Simulation summary

sX-LDA predicts that Sn4CdS4Te (I4/m) (on the lattice of Pb4CdS4Te) has a calculated E$_g$ of 0.6 eV. HSE06 gives Hg$_3$Mg$_3$Se$_4$Te$_2$ (P3m1) a calculated E$_g$ of 0.4 eV. LDA gives HfTiSe2Te2 (Cm) a calculated E$_g$ of 0.0 eV. HSE06 gives Zn$_3$Hg$_2$S$_4$Se (I-4m2) a calculated E$_g$ of 1.8 eV.